DFT (r2SCAN) predicts that cubic nickel indium chromium sulfide NiInCr₄S₈ (F4̄3m) (T/K = 600) has a median free path (heat carriers) of 47 nm, a median speed (heat carriers) of 2.9 km/s and a median lifetime (heat carriers) of 13 ps.
r²SCAN+rVV10 gives tetragonal WOBr₄ (I4) (T/K = 600) a median free path (heat carriers) of 4.6 nm, a median speed (heat carriers) of 2.9 km/s and a median lifetime (heat carriers) of 2.0 ps.
DFT (r2SCAN) gives monoclinic CaAlSiN₃ (P2₁) (T/K = 300) a median free path (heat carriers) of 210 nm, a median speed (heat carriers) of 5.2 km/s and a median lifetime (heat carriers) of 26 ps.
DFT (r2SCAN) gives Gd3ScO6 (Cmc21) (at 600 K) a median free path (heat carriers) of 23 nm, a median speed (heat carriers) of 2.7 km/s and a median lifetime (heat carriers) of 7.1 ps.
r²SCAN+rVV10 predicts that Cd5TeS4 (I-4m2) (at 300 K) has a median free path (heat carriers) of 30 nm, a median speed (heat carriers) of 1.5 km/s and a median lifetime (heat carriers) of 19 ps.
DFT (r2SCAN) gives triclinic Ho₂CuGe₄O₁₂ (P1̄) (T/K = 600) a median free path (heat carriers) of 13 nm, a median speed (heat carriers) of 2.6 km/s and a median lifetime (heat carriers) of 4.4 ps.
r²SCAN+rVV10 predicts that Zn2AuGaTe4 (I-42m) (at 300 K) has a median free path (heat carriers) of 20 nm, a median speed (heat carriers) of 1.5 km/s and a median lifetime (heat carriers) of 16 ps.
DFT (r2SCAN) predicts that hexagonal Pr₃WO₆Cl₃ (P6₃/m) (T/K = 300) has a median free path (heat carriers) of 28 nm, a median speed (heat carriers) of 2.7 km/s and a median lifetime (heat carriers) of 11 ps.